clean (110) surface of tungsten, reaction HfCp(NMe2)3 → C11H22HfN3* + H* (by C-H scission; HfCp(NMe2)3 = (cyclopentadienyl)tris(dimethylamido)hafnium) at a full inhibitor layer of benzenethiol (bound by PhSH → C6H5S* + ½ H2; 2.0 per nm²), less one molecule per cell,, 1.48 nm² cell, gas at 10 Pa by transition-state theory on rev-vdW-DF2//r²SCAN+rVV10 (remark: not checked against measurements; with estimated vibrations) => Arrhenius Ea of the reaction from the adsorbed state at 250 °C 0.50 eV, log10[k(250 °C)/s⁻¹] for the adsorbed precursor state reacting 8.3, log10(k_−1/s⁻¹) for the reverse step at 250 °C 1.6, log10 of the reaction probability at 250 °C 0.0
Si(110) at 1 ML H coverage (one H on every top-layer Si), reaction Ru(dmbd)(CO)3 → Ru(dmbd)(CO)2* + CO (Ru(dmbd)(CO)3 = tricarbonyl(2,3-dimethylbutadiene)ruthenium), 1.25 nm² cell, gas at 10 Pa by transition-state theory on ωB97M-V//r²SCAN+rVV10 (remark: r2SCAN+rVV10 missed its lab check on sticking probabilities) => log10(net TOF / s⁻¹) at 150 °C, without competing reactions -12.6, log10(net TOF / s⁻¹) at 250 °C, without competing reactions -10.3, log10(net TOF / s⁻¹) at 350 °C, without competing reactions -8.7, log10(net TOF / s⁻¹) at 450 °C, without competing reactions -7.5
clean (111) surface of copper, reaction [C6H6N]* + NiCp2 → C5H5* + [C6H6N]Ni(C5H5) (NiCp2 = bis(cyclopentadienyl)nickel) at a full inhibitor layer of aniline (bound by aniline → C6H6N* + ½ H2; 5.4 per nm²), less one molecule per cell,, 1.48 nm² cell, gas at 10 Pa by transition-state theory on r²SCAN+rVV10 (remark: not checked against measurements; a higher saddle may lie on the way; a lower path may exist; an inhibitor lifts off the surface, over an unknown barrier; from a constrained structure, not a true saddle; with estimated vibrations) => log10 of the prefactor of the reaction from the adsorbed state in s⁻¹ at 250 °C 13.1, log10[k(250 °C)/s⁻¹] for the adsorbed precursor state reacting -16.9
bare NiAl(110), reaction MoO2Cl2 → MoOCl2* + O* at a full inhibitor layer of butanethiol (bound by BuSH → C4H9S* + ½ H2; 6.5 per nm²), 0.92 nm² cell by rev-vdW-DF2//r²SCAN+rVV10 (remark: not checked against measurements; includes a rearrangement of the surface; the inhibitors move aside, over an unknown barrier) => ΔEr for forming the adsorbed products from the non-interacting reactants 0.07 eV
methylated amorphous SiO2 with 2.8 × 10¹⁴ Si-CH3/cm² and 1.4 × 10¹⁴ OH/cm² (SiOCH model), reaction C4H11O3Si* + H2 → Si(nBu)(OH)3 + H* at a full inhibitor layer of butyltrihydroxysilane (bound by Si(nBu)(OH)3 → SiC4H11O3* + H*; 2.8 per nm²), 1.45 nm² cell by HSE06-D3(BJ)//r²SCAN+rVV10 (remark: r2SCAN+rVV10 missed its lab check on layers' densities and losses; one patch of a glass that a learned potential made; the slab may have a lower form) => Ea from the adsorbed state 2.63 eV, TS energy relative to separated reactants 2.52 eV, ΔEr for forming the adsorbed products from the non-interacting reactants 1.35 eV, overall reaction energy, separated reactants to separated products 2.33 eV, desorption energy of the gaseous by-product 0.97 eV
wurtzite CoO(0001) with 5.7 bridging OH per nm² (a model of cobalt's native oxide), reaction C3H9OSi* + H2O → C3H10OSi + OH* at a full inhibitor layer of (dimethylamino)trimethylsilane (bound by SiMe3(NMe2) + H* → SiC3H9* + C2H7N; 2.8 per nm²), 1.40 nm² cell, gas at 10 Pa by transition-state theory on rev-vdW-DF2//r²SCAN+rVV10 (remark: r2SCAN+rVV10 missed its lab check on layers' densities and losses; a higher saddle may lie on the way; the saddle may be that of another motion; the top comes before the co-reactant splits; this method nearly closes the oxide's gap) => log10(k_−1/s⁻¹) for the reverse step at 250 °C 7.4, log10 of the reaction probability at 250 °C -8.1
4H-SiC(0001), with one OH on each top Si atom, reaction O-H* + Ru(dmbd)(CO)3 → O-Ru(CO)3(dmbd·H)* (Ru(dmbd)(CO)3 = tricarbonyl(2,3-dimethylbutadiene)ruthenium), 0.98 nm² cell by r²SCAN+rVV10 (remark: on the hexagonally stacked one of this polytype's two terraces) => length of the H-C bond created by the reaction, measured in the product 1.12 Å, length of the Ru-O bond created by the reaction, measured in the product 2.13 Å
a-HfO2 (6.7 OH/nm²), reaction [C2H3O2]* + Hf(NO3)4 → NO3* + [C2H3O2]Hf(NO3)3* at a full inhibitor layer of acetic acid (bound by AcOH + OH* → C2H3O2* + H2O; 6.7 per nm²), less one molecule per cell,, 1.19 nm² cell by r²SCAN+rVV10 (remark: not checked against measurements; from a constrained structure, not a true saddle; one patch of a glass that a learned potential made) => TS energy relative to separated reactants -0.01 eV, Ea from the adsorbed state 1.63 eV
amorphous TiO2 with adsorbed O-Mo(PhEt)(PhEt·H)* (OH density 4.1 per nm²) from the addition of bis(ethylbenzene)molybdenum to O-H* with no gas-phase byproduct, H2 adsorbed, 1.46 nm² cell by HSE06-D3(BJ)//r²SCAN+rVV10 (remark: not checked against measurements; one patch of a glass that a learned potential made; the precursor's own reaction is doubtful) => molecular adsorption energy (negative if bound) -0.12 eV
clean (0001) surface of ruthenium, reaction NiCp2 → Ni(C5H5)* + C5H5* (NiCp2 = bis(cyclopentadienyl)nickel) at a full inhibitor layer of aniline (bound by aniline → C6H6N* + ½ H2; 1.9 per nm²), less one molecule per cell,, 1.57 nm² cell by rev-vdW-DF2//r²SCAN+rVV10 (remark: not checked against measurements; a higher saddle may lie on the way; from a constrained structure, not a true saddle) => TS energy relative to separated reactants -3.08 eV, Ea from the adsorbed state 0.14 eV, inhibitor-induced shift in transition-state energy (inhibited minus uninhibited surface, each at its best site) 0.46 eV
distorted cubic TaN(100), bare, reaction [C2H3O2]* + HfCl4 → Cl* + [C2H3O2]HfCl3* at a full inhibitor layer of acetic acid (bound by AcOH → C2H3O2* + ½ H2; 5.2 per nm²), 1.54 nm² cell, gas at 10 Pa by transition-state theory on optB88-vdW//r²SCAN+rVV10 (remark: not checked against measurements; in the adsorbed product the ligand only bridges to the surface; its electronic state is in doubt; the ideal slab's distortion is peculiar to this cell; the product can fall back, so it assumes a further step that takes 1 s; with estimated vibrations) => log10(net TOF / s⁻¹) at 150 °C, without competing reactions -7.6, log10(net TOF / s⁻¹) at 250 °C, without competing reactions -6.6, log10(net TOF / s⁻¹) at 350 °C, without competing reactions -7.4
pristine (100) surface of TiN, reaction [C2F3O2]* + Mo(CO)6 → [C2F3O2]Mo(CO)5* + CO at a full inhibitor layer of CF3COOH (bound by CF3COOH → C2O2F3* + ½ H2; 5.6 per nm²), less one molecule per cell,, 1.78 nm² cell by rev-vdW-DF2//r²SCAN+rVV10 (remark: not checked against measurements; from a constrained structure, not a true saddle) => TS energy relative to separated reactants 4.69 eV, Ea from the adsorbed state 5.23 eV
β-Si3N4(0001) (surface coverage per nm²: 6.0 Cl, 6.0 NH), reaction Cl* + HfCp(NMe2)3 → NMe2* + Hf(C5H5)Cl(NMe2)2 (HfCp(NMe2)3 = (cyclopentadienyl)tris(dimethylamido)hafnium), 1.50 nm² cell, gas at 10 Pa by transition-state theory on HSE06-D3(BJ)//r²SCAN+rVV10 (remark: r2SCAN+rVV10 missed its lab check on sticking probabilities) => log10(net TOF / s⁻¹) at 150 °C, without competing reactions -32.3, log10(net TOF / s⁻¹) at 250 °C, without competing reactions -27.4, log10(net TOF / s⁻¹) at 350 °C, without competing reactions -24.0, log10(net TOF / s⁻¹) at 450 °C, without competing reactions -21.5
(110)-oriented Mo with a (2×1) superstructure of O in threefold hollows (one O per two surface Mo atoms), reaction MoO2Cl2 → MoO2Cl* + Cl* at a full inhibitor layer of butanethiol (bound by BuSH → C4H9S* + ½ H2; 5.0 per nm²), 1.82 nm² cell, gas at 10 Pa by transition-state theory on optB88-vdW//r²SCAN+rVV10 (remark: not checked against measurements; from a constrained structure, not a true saddle; the inhibitors move aside, over an unknown barrier; the top may be a constrained point on the way into the layer; with estimated vibrations) => log10[k(400 °C)/s⁻¹] for the adsorbed precursor state reacting 3.2
H-terminated Si0.5Ge0.5(100)-(2×1) (one H per dimer atom), reaction Si-H* + Si3H8 → Si-SiH(SiH3)2* + H2, 1.22 nm² cell by r²SCAN+rVV10 (remark: one random arrangement of the alloy) => H-H separation at the saddle point (bond formed in the reaction) 0.80 Å, Si-Si separation at the saddle point (bond formed in the reaction) 3.80 Å, Si-H interatomic distance at the TS geometry (shorter of two bonds broken in the reaction) 2.14 Å, longer of the two scissile Si–H bond lengths in the TS geometry 2.36 Å, lower limit of the transition-state imaginary frequency 264 cm⁻¹
clean (111) surface of platinum, reaction C2H3O2* + H2O → AcOH + OH* at a full inhibitor layer of acetic acid (bound by AcOH → C2H3O2* + ½ H2; 7.2 per nm²), 1.67 nm² cell by r²SCAN+rVV10 => dTS(H–O) of the bond formed in the reaction 1.45 Å, O–H separation at the saddle point for the bond that breaks 1.05 Å, O-Pt interatomic distance at the TS geometry (shorter of two bonds broken in the reaction) 2.93 Å, longer of the two scissile O–Pt bond lengths in the TS geometry 3.89 Å, lower limit of the transition-state imaginary frequency 47 cm⁻¹, zero-point energy correction to the transition-state energy relative to the separated reactants 0.08 eV